DFT results

We ran r²SCAN+SOC on the (010) surface of WRu6Al5 in Cmmm (19.0 Å film) and found that its work function is 4.68 eV. We ran PBEsol on neutral tungsten on the zirconium site (W(Zr)) in ZrWN2 in P-6m2, #187 (32-atom simulation cell) and found that its density of states within about 0.4 eV of the Fermi level is 0.402 states/eV per atom. When a film with its surfaces parallel to the (111) planes of VPd3 (thickness of about 11 Å, with substitution of the outermost Pd by Zn) is calculated with PBEsol+DMFT, the largest lasting moment of a d shell in the paramagnet is 3.451 μB and the largest instantaneous moment of a d shell is 3.626 μB. We ran HSE06 on BeCd2HgTe4 in Pmm2, #25 and found that its calculated widest gap near the Fermi level is 1.334 eV and its calculated gap between filled and empty levels is 1.334 eV.